Simulation summary

Compound & Space group & Functional & Remark & ΔE$_{f}$ [eV per atom] \\
\hline
SrRuGe$_{3}$ & P6$_{3}$/mmc, No. 194 & r2SCAN+SOC & doubtful: it includes the strain energy of another functional's geometry & -0.43 \\